Computed values

Calculations on the reaction CCTBA → Co2(CO)5(C6H10)* + CO* (CCTBA = dicobalt hexacarbonyl tert-butylacetylene) at a full inhibitor layer of aniline (bound by aniline → C6H6N* + ½ H2; 5.4 per nm²) on bare Cu(111) (1.48 nm² cell, gas at 10 Pa) with transition-state theory on rev-vdW-DF2//r2SCAN+rVV10 (remark: not checked against measurements; a structure isn't fully relaxed; a surface atom is drawn up, over an unknown barrier; from a constrained structure, not a true saddle; its electronic state is in doubt; with estimated vibrations) yield an Arrhenius activation energy E_a with the adsorbed state as initial state, T = 250 °C of 1.90 eV, a lg(k/s⁻¹) for the reaction starting from the adsorbed state, 250 °C of -3.6 and a log10 of the one-way (forward) rate per site in s⁻¹ at 250 °C, with no reverse reaction of -13.8.
With transition-state theory on rev-vdW-DF2//r2SCAN+rVV10, we obtain for the reaction O-H* + MoO2(acac)2 → O-MoO2(acac)* + Hacac (MoO2(acac)2 = bis(acetylacetonato)dioxomolybdenum) at a full inhibitor layer of acetic acid (bound by AcOH + OH* → C2H3O2* + H2O; 5.4 per nm²) on a-Al2O3 with a surface OH coverage of 7.2 per nm² (A = 1.11 nm², P = 10 Pa) (remark: not checked against measurements; crowded by its periodic images; one patch of a glass that a learned potential made; the inhibitors move aside, over an unknown barrier; the reference layer relaxed to a lower form; the slab has a lower form; with estimated vibrations) an Arrhenius activation energy E_a with the adsorbed state as initial state, T = 250 °C of 2.72 eV and a lg(k/s⁻¹) for the reaction starting from the adsorbed state, 250 °C of -16.1.
Calculations on the reaction O-H* + Ir(MeCp)(chd) → O-Ir(chd)* + MeCpH (Ir(MeCp)(chd) = (1,3-cyclohexadiene)(methylcyclopentadienyl)iridium) at a full inhibitor layer of (dimethylamino)trimethylsilane (bound by SiMe3(NMe2) + H* → SiC3H9* + C2H7N; 2.8 per nm²) on amorphous SiO2 with 4.1 OH per nm² (1.45 nm² cell, gas at 10 Pa) with transition-state theory on ωB97M-V//r2SCAN+rVV10 (remark: not checked against measurements; from a constrained structure, not a true saddle; one patch of a glass that a learned potential made; the slab has a lower form; with estimated vibrations) yield an Arrhenius activation energy E_a with the adsorbed state as initial state, T = 250 °C of 3.92 eV, a lg(k/s⁻¹) for the reaction starting from the adsorbed state, 250 °C of -24.3 and a log10 of the reaction probability per impingement at T = 250 °C of -36.3.
Calculations on the reaction Ta(NtBu)(NMe2)3 → C10H26N4Ta* + H* (by C-H scission; Ta(NtBu)(NMe2)3 = (tert-butylimido)tris(dimethylamido)tantalum) at a full inhibitor layer of aniline (bound by aniline → C6H6N* + ½ H2; 2.7 per nm²) on clean (110) surface of tungsten (A = 1.48 nm², P = 10 Pa) with transition-state theory on optB88-vdW//r2SCAN+rVV10 (remark: not checked against measurements; an unconfirmed saddle; the inhibitors move aside, over an unknown barrier; with estimated vibrations) yield an Arrhenius activation energy E_a with the adsorbed state as initial state, T = 250 °C of 1.03 eV, a lg(k/s⁻¹) for the reaction starting from the adsorbed state, 250 °C of -0.8 and a log10 of the reaction probability per impingement at T = 250 °C of -10.2.
With transition-state theory on HSE06-D3(BJ)//r2SCAN+rVV10, we obtain for the reaction Si-H* + Mo(NtBu)2(NMe2)2 → Si-Mo(NtBu)2(NMe2)* + HNMe2 (Mo(NtBu)2(NMe2)2 = bis(tert-butylimido)bis(dimethylamido)molybdenum) on Si(100)-(2×1), with one H on each dimer atom (2.36 nm² cell, gas at 10 Pa) (remark: r2SCAN+rVV10 missed its lab check on sticking probabilities; a higher saddle may lie on the way) an Arrhenius activation energy E_a with the adsorbed state as initial state, T = 250 °C of 0.56 eV, a lg(k/s⁻¹) for the reaction starting from the adsorbed state, 250 °C of 7.9 and a log10 of the reaction probability per impingement at T = 250 °C of -4.5.
With transition-state theory on optB88-vdW//r2SCAN+rVV10, we obtain for the reaction Ru(tmm)(CO)3 → Ru(tmm)(CO)2* + CO (Ru(tmm)(CO)3 = tricarbonyl(trimethylenemethane)ruthenium) at a full inhibitor layer of 3-hexyne (bound by hexyne + H* → C6H11*; 2.8 per nm²), less one molecule per cell, on wurtzite CoO(0001) with 5.7 bridging OH per nm² (a model of cobalt's native oxide) (1.40 nm² cell, gas at 10 Pa) (remark: not checked against measurements; an unconfirmed saddle; this method nearly closes the oxide's gap; with estimated vibrations) an Arrhenius activation energy E_a with the adsorbed state as initial state, T = 250 °C of 1.47 eV, a lg(k/s⁻¹) for the reaction starting from the adsorbed state, 250 °C of -1.1, a log10 of the reverse rate constant in s⁻¹ at 250 °C of 8.9 and a log10 of the reaction probability per impingement at T = 250 °C of -12.0.
Calculations on the reaction Ru(tmm)(CO)3 → Ru(tmm)(CO)2* + CO* (Ru(tmm)(CO)3 = tricarbonyl(trimethylenemethane)ruthenium) at a full inhibitor layer of 1-hexene (bound by BuCHCH2 → C6H11* + ½ H2; 4.4 per nm²) on clean (0001) surface of ruthenium (A = 1.57 nm², P = 10 Pa) with transition-state theory on r2SCAN+rVV10 (remark: not checked against measurements; an unconfirmed saddle; the inhibitors move aside, over an unknown barrier; the top may be a constrained point on the way into the layer; with estimated vibrations) yield an Arrhenius activation energy E_a with the adsorbed state as initial state, T = 250 °C of 0.45 eV, a lg(k/s⁻¹) for the reaction starting from the adsorbed state, 250 °C of 8.1, a log10 of the reverse rate constant in s⁻¹ at 250 °C of 10.5 and a log10 of the one-way (forward) rate per site in s⁻¹ at 250 °C, with no reverse reaction of -1.1.
Calculations on the reaction Ru(tmm)(CO)3 → Ru(tmm)(CO)2* + CO (Ru(tmm)(CO)3 = tricarbonyl(trimethylenemethane)ruthenium) at a full inhibitor layer of aniline (bound by aniline → C6H6N* + H*; 1.7 per nm²), less one molecule per cell, on bare amorphous HfO2 (1.19 nm² cell, gas at 10 Pa) with transition-state theory on ωB97M-V//r2SCAN+rVV10 (remark: not checked against measurements; one patch of a glass that a learned potential made; the reference layer relaxed to a lower form; with estimated vibrations) yield an Arrhenius activation energy E_a with the adsorbed state as initial state, T = 250 °C of 1.17 eV, a lg(k/s⁻¹) for the reaction starting from the adsorbed state, 250 °C of 1.8, a log10 of the reverse rate constant in s⁻¹ at 250 °C of 8.2, an Arrhenius activation energy for product desorption into the gas phase at 250 °C of 0.33 eV, a decadic logarithm of the rate constant for release of the gaseous product from the surface in s⁻¹ at 250 °C of 11.8 and a log10 of the reaction probability per impingement at T = 250 °C of -5.7.
Calculations on the reaction Ru(cymene)(chd·H)* + H2 → RuH(cymene)(chd·H)* + H* (with that H on an atom that held the fragment) on hydroxylated monoclinic ZrO2(-111), with 4.5 bridging OH per nm², carrying the product of O-H* + Ru(cymene)(chd) → O-Ru(cymene)(chd·H)* (A = 1.33 nm², P = 10 Pa) with transition-state theory on ωB97M-V//r2SCAN+rVV10 (remark: not checked against measurements; a lower path may exist; with estimated vibrations) yield an Arrhenius activation energy E_a with the adsorbed state as initial state, T = 250 °C of 0.96 eV, a lg(k/s⁻¹) for the reaction starting from the adsorbed state, 250 °C of 3.4, a log10 of the reverse rate constant in s⁻¹ at 250 °C of 4.6 and a log10 of the one-way (forward) rate per site in s⁻¹ at 250 °C, with no reverse reaction of -5.0.
Calculations on the reaction CoCp(CO)2 → Co(C5H5)(CO)* + CO* (CoCp(CO)2 = dicarbonyl(cyclopentadienyl)cobalt) at a full inhibitor layer of aniline (bound by aniline → C6H6N* + ½ H2; 2.0 per nm²), less one molecule per cell, on bare Co(0001) (1.47 nm² cell, gas at 10 Pa) with transition-state theory on r2SCAN+rVV10 (remark: not checked against measurements; from a constrained structure, not a true saddle; with estimated vibrations) yield an Arrhenius activation energy E_a with the adsorbed state as initial state, T = 250 °C of 0.09 eV, a log10 of the frequency factor for reaction of the adsorbed molecule in s⁻¹ at 250 °C of 13.1, a lg(k/s⁻¹) for the reaction starting from the adsorbed state, 250 °C of 12.2, a log10 of the reverse rate constant in s⁻¹ at 250 °C of 5.8 and a log10 of the reaction probability per impingement at T = 250 °C of 0.0.
With transition-state theory on optB88-vdW//r2SCAN+rVV10, we obtain for the reaction Mo(CO)6 → Mo(CO)5* + CO* at a full inhibitor layer of acetylacetone (enol) (bound by Hacac → C5H7O2* + ½ H2; 3.4 per nm²), less one molecule per cell, on clean TiN(100) surface (A = 1.78 nm², P = 10 Pa) (remark: not checked against measurements; the top may be a constrained point on the way into the layer; with estimated vibrations) an Arrhenius activation energy E_a with the adsorbed state as initial state, T = 250 °C of 0.47 eV, a lg(k/s⁻¹) for the reaction starting from the adsorbed state, 250 °C of 6.1, a log10 of the reverse rate constant in s⁻¹ at 250 °C of 11.7 and a log10 of the one-way (forward) rate per site in s⁻¹ at 250 °C, with no reverse reaction of -2.2.
With transition-state theory on optB88-vdW//r2SCAN+rVV10, we obtain for the reaction [C6H6N]* + MoCl5 → Cl* + [C6H6N]MoCl4 at a full inhibitor layer of aniline (bound by aniline + OH* → C6H6N* + H2O; 3.8 per nm²) on disordered RuO2 adlayer on Ru(0001) with surface OH coverage of 3.8 per nm² (model of native RuOx on Ru) (A = 1.57 nm², P = 10 Pa) (remark: not checked against measurements; a structure isn't fully relaxed; from a constrained structure, not a true saddle; its electronic state is in doubt; one patch of a glass that a learned potential made; the adsorbed precursor is ionized, so this holds only at about one per cell; with estimated vibrations) an Arrhenius activation energy E_a with the adsorbed state as initial state, T = 400 °C of 1.14 eV and a lg(k/s⁻¹) for the reaction starting from the adsorbed state, 400 °C of 2.5.
With transition-state theory on r2SCAN+rVV10, we obtain for the reaction [C6H6N]* + HfCl4 → Cl* + [C6H6N]HfCl3* at a full inhibitor layer of aniline (bound by aniline → C6H6N* + ½ H2; 3.9 per nm²) on O-precovered Mo(110) (θ = 0.5 ML, threefold hollows, 2×1 structure) (A = 1.82 nm², P = 10 Pa) (remark: not checked against measurements; from a constrained structure, not a true saddle; the top may be a constrained point on the way into the layer; with estimated vibrations) an Arrhenius activation energy E_a with the adsorbed state as initial state, T = 250 °C of 1.39 eV, a log10 of the frequency factor for reaction of the adsorbed molecule in s⁻¹ at 250 °C of 13.5, a lg(k/s⁻¹) for the reaction starting from the adsorbed state, 250 °C of 0.1, a log10 of the reverse rate constant in s⁻¹ at 250 °C of -3.9 and a log10 of the reaction probability per impingement at T = 250 °C of -12.6.
With transition-state theory on HSE06-D3(BJ)//r2SCAN+rVV10, we obtain for the reaction [C9H21NO3Si]H* + Hf(NMe2)4 → [C9H21NO3Si]Hf(NMe2)3* + HNMe2 (Hf(NMe2)4 = tetrakis(dimethylamido)hafnium) at a full inhibitor layer of (3-aminopropyl)triethoxysilane (bound by APTES → SiC9H22NO3* + H*; 1.7 per nm²) on a-Si3N4 with 4.3 NH2/nm² and 4.3 NH/nm² (A = 1.16 nm², P = 10 Pa) (remark: not checked against measurements; an unconfirmed saddle; its edge-sharing tetrahedra may be unusually reactive; one patch of a glass that a learned potential made; the reference layer relaxed to a lower form; the slab has a lower form; with estimated vibrations) an Arrhenius activation energy E_a with the adsorbed state as initial state, T = 250 °C of 0.73 eV, a lg(k/s⁻¹) for the reaction starting from the adsorbed state, 250 °C of 6.0, a log10 of the reverse rate constant in s⁻¹ at 250 °C of 9.0 and a log10 of the reaction probability per impingement at T = 250 °C of -11.0.
Calculations on the reaction [C5H14NSi]* + HfCl4 → Cl* + [C5H14NSi]HfCl3* at a full inhibitor layer of (dimethylamino)trimethylsilane (bound by SiMe3(NMe2) → SiC5H14N* + ½ H2; 1.9 per nm²) on clean (111) surface of iridium (A = 1.59 nm², P = 10 Pa) with transition-state theory on rev-vdW-DF2//r2SCAN+rVV10 (remark: not checked against measurements; a higher saddle may lie on the way; an unconfirmed saddle; with estimated vibrations) yield an Arrhenius activation energy E_a with the adsorbed state as initial state, T = 250 °C of 0.45 eV.
With transition-state theory on r2SCAN+rVV10, we obtain for the reaction O-H* + MoF6 → O-MoF5* + HF on Si0.5Ge0.5(100) whose mixed Si-Ge dimers bear OH on Si and H on Ge, on alternating sides of the row (A = 1.22 nm², P = 10 Pa) (remark: this method missed its lab check on sticking probabilities; an electron probably moves on adsorption; one random arrangement of the alloy) an Arrhenius activation energy E_a with the adsorbed state as initial state, T = 250 °C of 0.48 eV, a log10 of the frequency factor for reaction of the adsorbed molecule in s⁻¹ at 250 °C of 11.1 and a lg(k/s⁻¹) for the reaction starting from the adsorbed state, 250 °C of 6.5.